Simulation summary

compound & symmetry & case & theory & surface energy γ [J/m²] \\
\hline
NbNi8 & I4/mmm & (411) surface & GGA-PBEsol & 2.67 \\
GaPt$_{3}$Ge$_{5}$ & Pmn2$_{1}$ & (310) face & r²SCAN & 0.90 \\
MnCoN$_{2}$ & I-42d & (112) face & r²SCAN & 1.40 \\
Ga$_{3}$CaSi & I4mm & (112) face & r²SCAN & 0.60 \\